{"compound": "bare Si(100), with buckled dimers (p(2×2))", "system": "reaction BCl3 → BCl2* + Cl* (dissociative adsorption), 1.18 nm² cell", "method": "HSE06-D3(BJ)//r2SCAN+rVV10", "remark": "its k-points omit Γ, so the gap may be too wide", "calculated thin-slab band gap including surface states before the reaction [eV]": 0.80, "vacuum-aligned highest occupied eigenvalue of the initial slab [eV]": -5.51, "position of the initial slab's lowest empty electronic state relative to E_vac [eV]": -4.71, "calculated band gap of the thin slab with adsorbed products (surface states included) [eV]": 0.72}
{"compound": "ordered Hf₀.₅Zr₀.₅O₂", "space_group": "Cmmm, no. 65", "system": "Si in an interstitial position", "method": "HSE06", "remark": "this charge state isn't settled", "minimum Si–O interatomic distance in charge state +4 [Å]": 1.64, "minimum Si–O interatomic distance in charge state +2 [Å]": 1.67, "minimum Si–O interatomic distance in charge state -2 [Å]": 1.79, "minimum Si–Hf interatomic distance in charge state -4 [Å]": 2.53}
{"compound": "non-crystalline Al₂O₃ with 7.2 surface OH groups per square nanometer", "system": "reaction OH* + HCOOH → O2CH* + H2O, 1.11 nm² cell", "method": "rev-vdW-DF2//r2SCAN+rVV10", "remark": "r2SCAN+rVV10 missed its lab check on barriers; includes a surface proton's move; one patch of a glass that a learned potential made; the slab has a lower form", "activation energy Ea referenced to the adsorbed state [eV]": 0.16}
{"compound": "aqueous [Si(H2SiO4)(OH)3]⁻", "system": "tetrahedral, singlet, ligand bound by 1 O, protonated at O ×2; ligand, in any protonation state: silicate", "method": "B3LYP-D4/C-PCM with no outer waters", "Si–O(ligand) bond length [Å]": 1.632, "shortest Si–OH bond length [Å]": 1.635, "Si–OH bond length (max) [Å]": 1.641}
{"compound": "otherwise H-passivated Ge(001)-2×1 surface", "system": "reaction SiH2Cl* + H* → SiH2* + HCl(g) (elimination from an adsorbed fragment; the group's Cl leaves with the other site's H) at neighbouring atoms of two dimers in one row (Ge-SiH2Cl and Ge-H), 2.56 nm² cell", "method": "transition-state theory on HSE06-D3(BJ)//r2SCAN+rVV10 with a ωB97M-V cluster correction", "remark": "not checked against measurements; the products lie above the transition state", "log10 of the rate constant in s⁻¹ from the start of the path at 300 °C": -11.7, "log10 of the rate constant in s⁻¹ from the start of the path at 400 °C": -7.9, "log10 of the rate constant in s⁻¹ from the start of the path at 500 °C": -5.2}
{"compound": "additional H atom in a-Ir₄₅Ta₅₅", "system": "in one cell, at the most stable site, with nearby atoms Ta 1.90, Ta 1.96, Ta 2.09, Ta 2.11 Å away, without zero-point energy", "method": "r2SCAN", "remark": "this method missed its lab check on diffusion barriers; a learned potential made the glass", "absorption energy per atom at the most stable site relative to H₂ gas [eV]": -0.37}
{"compound": "ruthenium (Ru)", "space_group": "P6₃/mmc, no. 194", "system": "Co solute atom at an Ru lattice site near the I1 SF on (0001)", "method": "r2SCAN", "remark": "this method missed its lab check; the reference site may not be converged", "change in fault energy per 1% of sites, estimated for a dilute random solid solution [mJ/m²]": -5.2}
{"compound": "*SiH₂OCH(CH₂N(CH₃)₂)(CH₃) → *SiHOCH(CH₂N(CH₃)₂)(CH₃) + *H on δ-Ni₂Si(100) (Ni-term., b < a < c)", "method": "harmonic transition-state theory on rev-vdW-DF2", "remark": "this method missed its lab check on barriers", "log10 of the forward rate coefficient in s⁻¹ at 200 °C": 10.3, "log10 of the forward rate coefficient in s⁻¹ at 300 °C": 10.8, "log10 of the forward rate coefficient in s⁻¹ at 400 °C": 11.1, "log10 of the backward rate constant in site⁻¹ s⁻¹ at 300 °C and unit coverages": 12.8}
{"compound": "scission of the Si-N bond of Si(NH₂)₃-NHSi(OH)₃ (a Si3N4 model cluster) by OH⁻ in aqueous solution", "system": "3 further explicit waters, etchant at 1 mol/L, associative path", "method": "ωB97M-V/C-PCM//B3LYP-D4", "remark": "this method missed its lab check", "ΔG for forming the fourth intermediate, an adduct, from the isolated reactants at 25 °C [kJ mol⁻¹]": 21.3, "Gibbs free energy of the fifth transition state (Si–N bond cleavage) relative to the separated reactants at 25 °C [kJ mol⁻¹]": 16.6, "free energy of the product complex with respect to the isolated reactants at 25 °C [kJ mol⁻¹]": -48.9}
{"compound": "beta-gallium oxide", "system": "Fe-for-Ga substitution, on the Ga site with 6 O neighbours at a mean 2.00 Å, net spin 4 μB at charge +1 and 5 μB at charge 0", "method": "HISS + one-dimensional multiphonon theory with HSE06 coupling", "remark": "the spin is unsure; the host also self-traps holes; such values missed their lab check badly, and real capture can be far faster", "direct multiphonon hole capture cross-section at 300 K, charge state 0 [cm²]": 2e-15}
{"compound": "wurtzite cadmium selenide", "space_group": "P6₃mc, no. 186", "system": "Cl in an interstitial position", "method": "DD-RSH-CAM", "remark": "a lower state may be missing; spin-orbit coupling matters here, and is left out; a charge may not be stable; the guest may have taken a host atom's site; this method missed its lab check", "charge-state transition level (2+/1+) referenced to the VBM [eV]": 0.29, "charge-state transition level (2+/1+) under the CBM [eV]": 1.81}
{"compound": "free-standing 2H-WSe₂ monolayer with an adsorbed C atom", "method": "r2SCAN+rVV10 + SOC", "remark": "the same atoms are lower as another defect; such values missed their lab check", "charge-state transition level (2+/1+) referenced to the VBM [eV]": -0.46, "charge-state transition level (2+/1+) under the CBM [eV]": 1.88, "defect level ε(+2/+1) with respect to the vacuum level [eV]": -5.55, "charge-state transition level (1+/0) referenced to the VBM [eV]": 0.39, "charge-state transition level (1+/0) under the CBM [eV]": 1.02, "defect level ε(+1/0) with respect to the vacuum level [eV]": -4.70}
{"compound": "copper (Cu)", "space_group": "Fm3̄m, no. 225", "system": "W diffusion by exchange with a vacancy, on Cu's site, paired with a vacancy of Cu", "method": "optB86b-vdW on r2SCAN geometries", "remark": "not checked against measurements", "3D migration barrier [eV]": 1.08, "maximum saddle-point energy of the dopant-moving jumps, with the lowest dopant–vacancy pair as zero [eV]": 1.08, "Eb(solute–vacancy), with Eb > 0 for attraction [eV]": 0.04}
{"compound": "pair of neutral Ar and Ni atoms in vacuum", "system": "lowest electronic state found, spin-unrestricted", "method": "scalar-relativistic r2SCAN", "expectation value of the total spin-squared operator S² at r = 0.5 Å": 0.00, "expectation value of the total spin-squared operator S² at r = 0.6 Å": 0.00, "expectation value of the total spin-squared operator S² at r = 0.7 Å": 0.00, "expectation value of the total spin-squared operator S² at r = 0.8 Å": 0.00, "expectation value of the total spin-squared operator S² at r = 0.9 Å": 0.00, "expectation value of the total spin-squared operator S² at r = 1 Å": 0.00}
{"compound": "AlI₂(ads) on RhAl(110) with Al/Rh termination", "method": "r2SCAN+rVV10//rev-vdW-DF2", "remark": "the same calculation in rev-vdW-DF2 missed its lab check; a pose with a barely broken bond is lower; some starts fell apart, so it may be short-lived", "formation energy referenced to solid Al and gas-phase HI and H₂ [eV]": -4.31}
{"compound": "amorphous indium gallium zinc oxide with an atomic ratio of In:Ga:Zn = 1:1:4", "system": "Zn atom (bonded to 4 O; 3.87 Å from the defect) at an O vacancy holding one H (charge +1; as H on metal; the missing O was bonded to 1 Ga and 2 Zn; nearest metals Ga at 1.7 Å, Zn at 1.9 Å, Zn at 2.9 Å, Ga at 3.4 Å and Zn at 3.4 Å)", "method": "r2SCAN", "remark": "not checked against measurements; a learned potential made the glass; without the cell's charged background, about 0.2 eV higher per unit of positive charge; with the core hole its sign may differ", "initial-state Zn 1s core-level binding energy shift relative to the Zn average in the defect-free film [eV]": -0.58, "Zn 1s binding energy shift in the initial-state approximation, relative to the same atom without the defect [eV]": -0.17}